Calculated properties

Within DFT-r2SCAN, KLu2CuS4 [Cmcm] is found to have a principal EFG component Vzz at the K site of 0.73 ×10²¹ V/m², an asymmetry parameter of the electric field gradient at K of 0.62, a K NQCC (absolute value) of 1.07 MHz, a highest NQR transition frequency for K of 0.567 MHz, a principal EFG component Vzz at the Lu site of 2.59 ×10²¹ V/m² and an asymmetry parameter of the electric field gradient at Lu of 0.27.
Within DFT-r2SCAN, Sr2Ti2As2OF2 [I4/mmm] is found to have a principal EFG component Vzz at the O site of -0.83 ×10²¹ V/m², an asymmetry parameter of the electric field gradient at O of 0.10, an O NQCC (absolute value) of 0.514 MHz, a highest NQR transition frequency for O of 0.154 MHz, a principal EFG component Vzz at the F site of 0.99 ×10²¹ V/m² and an asymmetry parameter of the electric field gradient at F of 0.00.
Sc3Zr2Al3 [Immm] was studied in DFT-r2SCAN, where its principal EFG component Vzz at the Zr site equals 2.95 ×10²¹ V/m², its asymmetry parameter of the electric field gradient at Zr equals 0.26, its Zr NQCC (absolute value) equals 12.6 MHz and its highest NQR transition frequency for Zr equals 3.72 MHz.
Within DFT-r2SCAN, NaLiY2F8 [Cmcm] is found to have a principal EFG component Vzz at the Na site of 0.70 ×10²¹ V/m², an asymmetry parameter of the electric field gradient at Na of 0.84, a Na NQCC (absolute value) of 1.76 MHz, a highest NQR transition frequency for Na of 0.977 MHz, a principal EFG component Vzz at the Li site of -0.197 ×10²¹ V/m² and an asymmetry parameter of the electric field gradient at Li of 0.28.
IrCuGa3 [C2/m] was studied in DFT-r2SCAN, where its principal EFG component Vzz at the Cu site equals -2.08 ×10²¹ V/m², its asymmetry parameter of the electric field gradient at Cu equals 0.58, its Cu NQCC (absolute value) equals 11.1 MHz and its highest NQR transition frequency for Cu equals 5.84 MHz.
Within r²SCAN+U+rVV10, Cs2PbCoBr6 [C2/m] is found to have a principal EFG component Vzz at the Co site of 7.77 ×10²¹ V/m², an asymmetry parameter of the electric field gradient at Co of 0.07, a Co NQCC (absolute value) of 78.9 MHz and a highest NQR transition frequency for Co of 16.9 MHz.
CaSc4Pt5 [P4/mmm] was studied in DFT-r2SCAN, where its principal EFG component Vzz at the Ca site equals -2.25 ×10²¹ V/m², its asymmetry parameter of the electric field gradient at Ca equals 0.00, its Ca NQCC (absolute value) equals 2.22 MHz and its highest NQR transition frequency for Ca equals 0.475 MHz.
CuPO4 [C2/c] was studied in DFT-r2SCAN, where its principal EFG component Vzz at the Cu site equals -16.1 ×10²¹ V/m², its asymmetry parameter of the electric field gradient at Cu equals 0.09, its Cu NQCC (absolute value) equals 85.9 MHz, its highest NQR transition frequency for Cu equals 43.0 MHz, its principal EFG component Vzz at the P site equals 0.63 ×10²¹ V/m² and its asymmetry parameter of the electric field gradient at P equals 0.95.
Within r²SCAN+rVV10, FeC4PH12Br4 [F-43m] is found to have a principal EFG component Vzz at the H site of 2.76 ×10²¹ V/m², an asymmetry parameter of the electric field gradient at H of 0.03, a H NQCC (absolute value) of 0.190 MHz, a highest NQR transition frequency for H of 0.144 MHz, a principal EFG component Vzz at the Br site of 19.6 ×10²¹ V/m² and an asymmetry parameter of the electric field gradient at Br of 0.01.
FeCo2Pt9 [P4/mmm] was studied in DFT-r2SCAN, where its principal EFG component Vzz at the Fe site equals 0.44 ×10²¹ V/m², its asymmetry parameter of the electric field gradient at Fe equals 0.00, its principal EFG component Vzz at the Co site equals 0.54 ×10²¹ V/m², its asymmetry parameter of the electric field gradient at Co equals 0.00, its Co NQCC (absolute value) equals 5.47 MHz and its highest NQR transition frequency for Co equals 1.17 MHz.
Within DFT-r2SCAN, YFePt6 [P4/mmm] is found to have a principal EFG component Vzz at the Y site of 0.01 ×10²¹ V/m², a principal EFG component Vzz at the Fe site of -1.22 ×10²¹ V/m² and an asymmetry parameter of the electric field gradient at Fe of 0.00.
MgNi2RhC [P4/mmm] was studied in DFT-r2SCAN, where its principal EFG component Vzz at the Mg site equals 0.90 ×10²¹ V/m², its asymmetry parameter of the electric field gradient at Mg equals 0.00, its Mg NQCC (absolute value) equals 4.35 MHz, its highest NQR transition frequency for Mg equals 1.30 MHz, its principal EFG component Vzz at the Ni site equals -3.19 ×10²¹ V/m² and its asymmetry parameter of the electric field gradient at Ni equals 0.85.
Within DFT-r2SCAN, Nb2MoSb [Ama2] is found to have a principal EFG component Vzz at the Mo site of -1.09 ×10²¹ V/m², an asymmetry parameter of the electric field gradient at Mo of 0.51, a Mo NQCC (absolute value) of 0.582 MHz, a highest NQR transition frequency for Mo of 0.167 MHz, a principal EFG component Vzz at the Sb site of -2.64 ×10²¹ V/m² and an asymmetry parameter of the electric field gradient at Sb of 0.35.
C11H12F3NO2 [P2_1] was studied in r²SCAN+rVV10, where its principal EFG component Vzz at the N site equals -6.20 ×10²¹ V/m², its asymmetry parameter of the electric field gradient at N equals 0.42, its N NQCC (absolute value) equals 3.06 MHz and its highest NQR transition frequency for N equals 2.62 MHz.
Within r²SCAN+rVV10, C9H7CrNO3 [P-1] is found to have a principal EFG component Vzz at the N site of -8.55 ×10²¹ V/m², an asymmetry parameter of the electric field gradient at N of 0.26, a N NQCC (absolute value) of 4.22 MHz, a highest NQR transition frequency for N of 3.44 MHz, a principal EFG component Vzz at the Cr site of 3.66 ×10²¹ V/m² and an asymmetry parameter of the electric field gradient at Cr of 0.16.
CsRb2CrCl6 [P2_1/c] was studied in r²SCAN+U+rVV10, where its principal EFG component Vzz at the Cs site equals 4.82 ×10²¹ V/m², its asymmetry parameter of the electric field gradient at Cs equals 0.80, its Cs NQCC (absolute value) equals 0.400 MHz, its highest NQR transition frequency for Cs equals 0.080 MHz, its principal EFG component Vzz at the Rb site equals 2.96 ×10²¹ V/m² and its asymmetry parameter of the electric field gradient at Rb equals 0.74.